We ran RPBE//rev-vdW-DF2 on the surface reaction CNH2_ads → CNH_ads + H_ads on Al3Sc(111), Al/Sc termination (remark: not checked against measurements) and found that its reaction energy with each species adsorbed separately is 0.19 eV.
We ran r²SCAN-D4//ωB97X-D3(BJ) on the gas-phase dissociative ionization e⁻ + Ta(NtBu)(OH)2 → Ta(OH)2⁺ + NtBu + 2 e⁻ (remark: not checked against measurements; a ground state's spin is unsure) and found that its thermochemical reaction threshold ΔE(0 K) is 12.60 eV.
We ran ωB97M-V/SMD//B3LYP-D4 with no outer waters on the aqueous conversion of [VO2(C2O4)(H2O)]⁻ (distorted trigonal bipyramidal, singlet, ligand bound by 2 carboxyl O) to [VO(C2O4)(OH)2(H2O)]⁻ (octahedral, singlet, ligand bound by 2 carboxyl O) (balanced by liquid water; ligand, in any protonation state: oxalate) (remark: not checked against measurements) and found that its standard Gibbs energy change at 25 °C is 10.8 kJ mol⁻¹.
We ran LC-ωPBE-D3(BJ)/SMD//B3LYP-D4 on the splitting of the silicon–oxygen bond in Si(OH)3-OH by the joint action of HF and the H3O⁺ cation in water (associative mechanism, 3 additional explicit waters, preformed etchant complex at 1 mol/L) (remark: this method missed its lab check) and found that its maximum Gibbs energy rise from the reactants or any minimum to a later transition state at 25 °C is 63.6 kJ mol⁻¹ and its log10 of the Eyring rate constant per bond (s⁻¹) at 25 °C and 1 M preassociated etchant is 1.6.
We ran r²SCAN+rVV10 on Si0.5Ge0.5(100)-2×1 with one H per dimer atom, post-replacement of 3.3 H/nm² with Cl (simulation cell with a 1.23 nm² cross-section parallel to the surface) (remark: one random arrangement of the alloy) and found that its mean net atomic charge (Bader) before modification, surface Si that gains 1 added Cl neighbours is 0.86 e, its mean net atomic charge (Bader) after modification, surface Si with 1 added Cl neighbors is 0.85 e, its initial average length of the back bonds to germanium and silicon left intact by the modification, for surface silicon that binds 1 of the introduced chlorine atoms is 2.398 Å and its mean bond length of the unbroken Si–Ge and Si–Si backbonds after surface modification (surface Si bound to 1 of the added Cl atoms) is 2.400 Å.
When a neutral Sb atom on Si's site in H-terminated Si(001)-(2×1) under −3.0% biaxial strain (calculated in a cell of 2.22 square nanometers) is calculated with r²SCAN+rVV10 (remark: a state is metallic, and so sensitive to the k-mesh), the change in the cell's outward dipole (with Sb in the sixth atomic layer, from the slab with Sb in the ninth atomic layer) is 0.25 e Å.
When the gas-phase reaction Zr(MeCp)H3 → Zr(MeCp)H2 + H is calculated with a collision-limit estimate on ωB97M(2)//PBE0-D3(BJ) (remark: not checked against measurements), the log₁₀ of the upper-bound high-pressure-limit rate coefficient in s⁻¹ at 200 °C is -16.9, the log₁₀ of the upper-bound high-pressure-limit rate coefficient in s⁻¹ at 300 °C is -10.9 and the log₁₀ of the upper-bound high-pressure-limit rate coefficient in s⁻¹ at 400 °C is -6.7.
When atomic fluorine on the bare Mo(110) surface (coverage of 0.89 nm⁻²) is calculated with r²SCAN+rVV10, the deformation energy of the substrate is 0.10 eV, the E_int between the deformed adsorbate and surface is -5.25 eV, the nonlocal dispersion contribution to the adsorption energy is -0.08 eV, the change in zero-point energy upon adsorption is 0.05 eV and the highest harmonic wavenumber of the adsorbate is 399 cm⁻¹.
We ran r²SCAN+rVV10 on WF6 on unpassivated C54-TiSi2(001) (0.64 intact molecules per nm²) (remark: not checked against measurements; the thin slab distorts; the surface is metastable, as it has a lower form; at best metastable, as a reacted form is lower in r2SCAN+rVV10) and found that its adsorption energy, defined as E(adsorbate/surface) − E(surface) − E(free adsorbate) is -3.15 eV.
We ran PBE0-D4//rev-vdW-DF2 on the sublimation Zn2(C7H14NS2)4(s) → Zn2(C7H14NS2)4(g) (C7H14NS2 has SMILES CCCCCCNC(=S)[S-]) (molecular crystal, space group P-1, 1 formula unit per primitive cell) (remark: the same calculation in rev-vdW-DF2 missed its lab check on differences between like compounds) and found that its electronic energy change on sublimation (no vibrational terms) is 322.2 kJ mol⁻¹, its ΔH_subl at 298 K (est., static energy less 2RT) is 317.3 kJ mol⁻¹ and its D4 dispersion contribution to the static sublimation energy is 308.9 kJ mol⁻¹.
We ran ωB97M-V/SMD//B3LYP-D4 on the aqueous cleavage of the Zr-O bond of Zr(OH)3-OZr(OH)3 (a cluster model of ZrO2) by H2O2 (keeping its O-O bond) (3 further explicit waters, etchant at 1 mol/L, a path on which the metal first binds the new group) (remark: this method missed its lab check; includes the metal's uptake of water; the metal may hold too few waters; forms with a further bridge, which can be much lower, were left out) and found that its electronic energy of the pre-reaction complex with respect to the separated reactants is -123.4 kJ mol⁻¹, its electronic energy of the first transition state (Zr-O bond formation) relative to the separated reactants is -112.0 kJ mol⁻¹, its electronic energy of intermediate I1 (bond retained, non-aqua ligand newly attached to the metal) measured from the separated-reactant limit is -132.1 kJ mol⁻¹, its relative electronic energy of TS2 (H transfer, separated reactants as zero) is -123.7 kJ mol⁻¹, its electronic energy of IM2 (uncleaved, with a new non-water group attached to the metal) relative to the sum of the isolated reactant energies is -151.4 kJ mol⁻¹ and its electronic energy of the third transition state relative to the separated reactants (Zr-O forms and 3 H transfers) is -100.1 kJ/mol.
When the reaction MoF6 → MoF5* + F* at a full inhibitor layer of trimethoxy(propyl)silane (bound by Si(nPr)(OMe)3 + H* → SiC5H13O2* + CH4O; 2.8 per nm²) on non-crystalline SiO2 with 4.1 surface OH groups per square nanometer (cell footprint 1.45 nm²) is calculated with HSE06-D3(BJ)//r²SCAN+rVV10 (remark: not checked against measurements; an inhibitor lifts off the surface, over an unknown barrier; an unconfirmed saddle; includes a rearrangement of the surface; one patch of a glass that a learned potential made; the slab has a lower form), the TS energy relative to separated reactants is 1.30 eV and the E_a from the adsorbed state is 1.58 eV.
We ran PBE0-D3(BJ)//ωB97X-D3(BJ) on the gas-phase EI fragmentation pathway RhCl2(NH2) + e⁻ → [RhCl2]⁺ + NH2 + 2e⁻ (remark: not checked against measurements; a ground state's spin is unsure) and found that its thermochemical reaction threshold ΔE(0 K) is 12.08 eV.
When N_S–V_S complex with both defects in the same S plane of free-standing monolayer 2H-MoS2 is calculated with HSE06 (remark: a lower bound, as the guest's own compounds aren't counted; not checked against measurements), the formation energy at q = 0 under molybdenum-rich conditions with N2 gas as the nitrogen source is 2.15 eV and the formation energy at q = 0 under sulfur-rich conditions with N2 gas as the nitrogen source is 5.07 eV.
We ran optB88-vdW//r²SCAN+rVV10 on the reaction Mo(C6H6)2 → C12H11Mo* + H* (by C-H scission, on the surface's metal atoms) at a full inhibitor layer of bis(dimethylamino)dimethylsilane (bound by SiMe2(NMe2)2 → SiC4H12N* + C2H6N*; 1.1 per nm²) on clean TiN (100) facet (cell footprint 1.78 nm²) (remark: not checked against measurements; a structure isn't fully relaxed) and found that its reaction energy with the products still adsorbed, referenced to the separated reactants is 0.80 eV.
We ran LAK on r²SCAN geometries on an O atom (bonded to 1 In, 1 Ga and 2 Zn; 3.27 Å from the defect) at interstitial H (charge -1; as a hydroxyl; nearest metals Ga at 2.5 Å, In at 2.6 Å, In at 2.8 Å, In at 2.8 Å and In at 3.1 Å) in amorphous InGaZnO4 of low density (5.24 g/cm³) (remark: such values missed their lab check; a learned potential made the glass; metals trap two of the electrons, and in HSE06 such forms are almost never as stable as charge +1) and found that its ¹⁷O quadrupolar coupling constant C_Q is -2.05 MHz.
We ran transition-state theory on HSE06-D3(BJ)//r²SCAN+rVV10 (no better than guessing on published processes) on the initial uptake of tricarbonyl(trimethylenemethane)ruthenium after the inhibitor (dimethylamino)trimethylsilane (100 Pa; a layer with a one-molecule gap in each cell wherever it stays) on Si0.5Ge0.5(100)-(2×1), with one H on each dimer atom versus amorphous SiO2 with 4.1 OH per nm² (10 Pa precursor partial pressure) (remark: r2SCAN+rVV10 missed its lab check on sticking probabilities; first steps on ideal surfaces, not a film's selectivity; one patch of a glass that a learned potential made; the limits are for a further step that takes 1 s or no time; the reference surface relaxed to a lower form; the slab has a lower form; this approach missed its lab check on selectivity; uptake on H-terminated SiGe is rough; uptake on SiO2 is rough) and found that its lower limit of log10 of the uptake-rate selectivity for H-terminated SiGe over SiO2 at 250 °C is 2.3 and its upper bound on log₁₀[r_uptake(H-terminated SiGe)/r_uptake(SiO2)] at T = 250 °C is 3.8.
We ran r2SCAN on Mo3Ir in Pm-3n (remark: the lattice has imaginary phonons at 295 K in one or more functionals) and found that its lattice constant a is 4.968 Å. In the lab, it shows a = 4.974 Å (A15).
We ran transition-state theory on optB88-vdW//r²SCAN+rVV10 on tricarbonyl(trimethylenemethane)ruthenium adsorbed on a full inhibitor layer of 1-hexyne (bound by BuCCH → C6H9* + ½ H2; 6.1 per nm²) on clean Cu(111) surface (A = 1.48 nm², P = 10 Pa) (remark: not checked against measurements; with estimated vibrations) and found that its log₁₀ of the equilibrium fractional surface coverage of the undissociated molecule at 250 °C, reactions excluded is -10.8.
We ran LAK on r²SCAN geometries on a Ga atom (bonded to 4 O; 3.35 Å from the defect) at interstitial H (charge -1; as H on metal; nearest metals Ga at 1.8 Å, In at 1.9 Å, In at 2.7 Å, Ga at 2.9 Å and Ga at 3.4 Å) in amorphous In-Ga oxide (In:Ga = 1:2) (remark: such values missed their lab check; a learned potential made the glass; usually not the lowest form at this charge) and found that its NQCC C_Q for Ga-71 is -12.4 MHz.
When regular O site near the interface between amorphous InGaZn4O7 and amorphous HfO2 on top of it (3.7 Å into the amorphous HfO2 from interface 1, total charge +1, reaction: O-H → H on another O, sought towards the channel's middle) is calculated with r²SCAN + transition-state theory with a kT/h prefactor (remark: one path at one site in one model; not checked against measurements), the log10(k_f/s⁻¹) with zero-point energy correction at 125 °C is 6.3 and the log10(k_f/s⁻¹) with zero-point energy correction at 400 °C is 9.2.
When the reaction Rh(CH2CHCH2)3(g) + 9 (CH3)2NNH2(g) → Rh(s) + 9 CH3NCH2(g) + 9 HCN(g) + 33/2 H2(g) is calculated with CCSD(T) with measured sublimation enthalpies, the heat of reaction at 298 K (ΔH) is 9.48 eV.
When the point defect As_i in ferroelectric orthorhombic HfO2 is calculated with r²SCAN with HSE06 band edges (remark: a lower state may be missing), the upper limit of the stable charge-state range is 5 e.
We ran DD-PBE0 on HSE06 geometries on the C_Si–N_i pair in Si (charge 0, spin 1/2, about C1 symmetry, nucleus: Si with 4 Si at 2.35 to 2.37 Å, 5.09 Å from the atom with the most spin) (remark: the isotropic part lacks core polarization) and found that its ²⁹Si a_iso is -35.1 MHz and its ²⁹Si anisotropic hyperfine parameter b (with A∥ = a + 2b) is -1.87 MHz.
We ran HSE06 on Ga7Co2Mg3 in C2/c, #15 (relaxed using the r2SCAN functional, a the shortest axis and b the longest) and found that its resistivity × mean free path (constant MFP, based on direction-averaged conductivity) is 20.7 ×10⁻¹⁶ Ω m².
When the splitting of adsorbed H2 into 2 adsorbed hydrogen atoms on the ruthenium (10-15) surface carrying 5.9 C2H5 species per square nanometer (1.35 nm² of surface per periodic cell) is calculated with harmonic transition-state theory on r²SCAN+rVV10//rev-vdW-DF2 (remark: the same calculation in rev-vdW-DF2 missed its lab check on clean surfaces' barriers; the layer rearranges into a lower form than its reference; it may split as it lands; the barrier may be too high, as the path starts above the reactants' lowest state; counts from the reactant's rearranged layer; the top may be too high, as its layer is in a higher form than the reactant's; the search may have missed a lower arrangement of the layer), the log10 k_fwd (s⁻¹) at 200 °C is 6.7, the log10 k_fwd (s⁻¹) at 300 °C is 7.8 and the log10 k_fwd (s⁻¹) at 400 °C is 8.6.
We ran r2SCAN on the F_O–N_O pair in cubic Y2O3 in Ia-3, #206 (charge 0, C1 symmetry, atom: the defect's F, with 4 Y and 1 O as neighbours) and found that its maximum eigenvalue of the atom's 3×3 on-site Hessian block (all other atoms frozen) is 9.18 eV/Å², its on-site IFC (intermediate axis, other atoms fixed) is 4.83 eV/Å² and its on-site force constant along the softest direction (all other atoms fixed) is 3.59 eV/Å².
We ran r²SCAN-D4/SMD//B3LYP-D4 with no outer waters on the anation of [Ru(H2O)6]³⁺ by CN⁻ in aqueous medium to yield [Ru(CN)(H2O)5]²⁺ and H2O (ligand, in any protonation state: cyanide) (remark: the same calculation in ωB97M-V/SMD missed its lab check; the method's mean absolute error on like measurements is 8.8 log units) and found that its log10 of the stability constant at 25 °C is 31.4.
When gaseous FeCl2(CO) (name: carbonyldichloroiron) is calculated with binary-encounter-Bethe (BEB) theory on Hartree-Fock orbitals with an ωB97M-V threshold (remark: not checked against measurements; Hartree-Fock's electronic state may differ from DFT's), the total electron-impact ionization cross section Q_ion(10 eV) is 0.0147 Å², the total electron-impact ionization cross section Q_ion(12 eV) is 0.296 Å², the total electron-impact ionization cross section Q_ion(15 eV) is 1.78 Å², the total electron-impact ionization cross section Q_ion(20 eV) is 4.26 Å², the total electron-impact ionization cross section Q_ion(30 eV) is 7.88 Å² and the total electron-impact ionization cross section Q_ion(50 eV) is 11.0 Å².
When an N atom (in C7H14HfN3; bonded to H, N and Hf; accepting an H bond from N) of the adsorbed product of the step N-Hf(C5H5)(NMe2)2* + N2H4 → N-Hf(C5H5)(NMe2)(NHNH2)* + HNMe2 (earlier: HfCp(NMe2)3 binds at N-H and loses NMe2 as HNMe2) on (0001) face of beta-Si3N4 bearing 6.0 NH2 and 6.0 NH species per square nanometre (surface coverage 0.67 nm⁻²) is calculated with PBEsol ΔSCF on r²SCAN+rVV10 geometries (remark: not checked against measurements; the product may have lower forms), the ΔBE(N 1s) vs. N bonded to 2 H and N in N2H4(g) is -3.09 eV.
We ran r²SCAN-D4//ωB97X-D3(BJ) on the gas-phase ionizing electron–AcOH collision yielding H + CH2C(O)OH⁺ + 2e with the ion in a rearranged structure (parent molecule: acetic acid) and found that its thermochemical reaction threshold ΔE(0 K) is 12.43 eV.
When a Ga atom (neighbours O at 1.82, 1.84 and 1.94 Å; nearest metal In at 3.14 Å; 1.57 Å from the defect) with the most spin in its sphere at an O vacancy (charge +1; the missing O was bonded to 2 In and 1 Ga; nearest metals Ga at 1.6 Å, In at 2.5 Å, In at 2.6 Å, Zn at 2.9 Å and Ga at 2.9 Å) in amorphous In-Ga-Zn oxide (In:Ga:Zn = 2:3:1) is calculated with r2SCAN (remark: not checked against measurements; a learned potential made the glass; this method's Ga and In couplings were 30 to 70% too small in two measured radicals; the isotropic part lacks core polarization; this form is never the stable one in HSE06), the isotropic ⁶⁹Ga hyperfine interaction A_iso is 1991 MHz, the smallest-magnitude principal value of the ⁶⁹Ga hyperfine tensor is 1926 MHz, the intermediate-magnitude ⁶⁹Ga A-tensor principal component is 1929 MHz and the ⁶⁹Ga HFC tensor principal value of greatest magnitude is 2118 MHz.